Simulation summary

We ran LDA + Kubo-Greenwood on PBEsol geometries on random substitution of tantalum by aluminum in TaN [Fm3̄m, no. 225] (Ta-site fraction 12%, overall site fraction 5.8/100, no phonons, direction-averaged) (remark: not checked against measurements; may be somewhat high, as the method gives the perfect crystal a resistivity too; the perfect host distorts too; part may come from the host's own distortion) and found that its residual electrical resistivity is 74.6 micro-ohm cm and its residual resistivity per unit defect concentration is 13 μΩ cm per % of sites.

When random substitution of tantalum by aluminum in Ta₂N [P3̄m1, no. 164] (Ta-site fraction 9%, overall site fraction 6.1/100, no phonons, direction-averaged) is calculated with LDA + Kubo-Greenwood on PBEsol geometries (remark: not checked against measurements), the residual electrical resistivity is 50.1 micro-ohm cm and the residual resistivity per unit defect concentration is 8.3 μΩ cm per % of sites.

We ran r²SCAN + Kubo-Greenwood on PBEsol geometries on random vacancies on the Si sublattice of YSi [Cmcm, no. 63] (Si-site fraction 12%, overall site fraction 6.2/100, no phonons, direction-averaged) (remark: not checked against measurements; run without spin, though such a defect may be magnetic) and found that its residual electrical resistivity is 140 micro-ohm cm and its residual resistivity per unit defect concentration is 22 μΩ cm per % of sites.

We ran PBEsol + Kubo-Greenwood on randomly placed C atoms on N sites in HfN [Fm-3m] (2.9 per 100 lattice sites, or 6% of the N sites, atoms at rest, averaged over directions) (remark: not checked against measurements) and found that its residual electrical resistivity is 1.9 micro-ohm cm and its residual resistivity per unit defect concentration is 0.66 μΩ cm per % of sites.

We ran PBEsol + Kubo-Greenwood on random vacancies on the Al sublattice of AlCu₃ [Pmmn, no. 59] (Al-site fraction 25%, overall site fraction 6.2/100, no phonons, direction-averaged) (remark: not checked against measurements) and found that its residual electrical resistivity is 19.6 micro-ohm cm and its residual resistivity per unit defect concentration is 3.1 μΩ cm per % of sites.

We ran LDA + Kubo-Greenwood on PBEsol geometries on randomly placed Al atoms on Mo sites in Mo3Al [Pm-3n] (12.0 per 100 lattice sites, or 16% of the Mo sites, atoms at rest, averaged over directions) (remark: not checked against measurements) and found that its residual electrical resistivity is 147 micro-ohm cm and its residual resistivity per unit defect concentration is 12 μΩ cm per % of sites.

When random vacancies on the Sc sublattice of ScSi [Cmcm, no. 63] (Sc-site fraction 12%, overall site fraction 6.2/100, no phonons, direction-averaged) is calculated with LDA + Kubo-Greenwood on PBEsol geometries (remark: not checked against measurements), the residual electrical resistivity is 142 micro-ohm cm and the residual resistivity per unit defect concentration is 23 μΩ cm per % of sites.

When randomly placed Si atoms on Ti sites in TiSi2 [Cmcm] (6.1 per 100 lattice sites, or 18% of the Ti sites, atoms at rest, averaged over directions) is calculated with LDA + Kubo-Greenwood on PBEsol geometries (remark: not checked against measurements; many defects may have changed form on relaxing), the residual electrical resistivity is 143 micro-ohm cm and the residual resistivity per unit defect concentration is 24 μΩ cm per % of sites.

When randomly placed Co atoms on Al sites in CoAl [Pm-3m] (6.1 per 100 lattice sites, or 12% of the Al sites, begun with parallel moments, atoms at rest, averaged over directions, two spin channels in parallel) is calculated with r²SCAN + Kubo-Greenwood on PBEsol geometries (remark: not checked against measurements; spin mixing could raise it; this functional tends to overestimate metals' moments), the residual electrical resistivity is 89.6 micro-ohm cm and the residual resistivity per unit defect concentration is 15 μΩ cm per % of sites.

We ran r²SCAN + Kubo-Greenwood on PBEsol geometries on random vacancies on the Ni sublattice of NiSi [Pnma, no. 62] (Ni-site fraction 6%, overall site fraction 3.1/100, no phonons, direction-averaged) (remark: not checked against measurements) and found that its residual electrical resistivity is 31.0 micro-ohm cm and its residual resistivity per unit defect concentration is 9.9 μΩ cm per % of sites.

When random substitution of titanium by silicon in TiC [Fm3̄m, no. 225] (Ti-site fraction 24%, overall site fraction 12.0/100, no phonons, direction-averaged) is calculated with LDA + Kubo-Greenwood on PBEsol geometries (remark: not checked against measurements; the extrapolation to zero broadening is over 20% unsure; may be somewhat high, as the method gives the perfect crystal a resistivity too), the residual electrical resistivity is 45.1 micro-ohm cm and the residual resistivity per unit defect concentration is 3.8 μΩ cm per % of sites.

We ran PBEsol + Kubo-Greenwood on random substitution of aluminum by rhodium in AlRh [Pm3̄m, no. 221] (Al-site fraction 24%, overall site fraction 11.8/100, no phonons, direction-averaged) (remark: not checked against measurements; a cell changed shape, which a film might not allow) and found that its residual electrical resistivity is 159 micro-ohm cm and its residual resistivity per unit defect concentration is 13 μΩ cm per % of sites.